BiAsO4 (I41/a) by r2SCAN meta-GGA → hole effective mass in the heaviest direction 1.49 m_0, vertical energy spacing from the valence band edge to the next band below 0.52 eV, minimum energy separation to the next conduction band for states near the CBM 1.01 eV, smallest separation ΔE_min to the next band for near-edge hole states 0.26 eV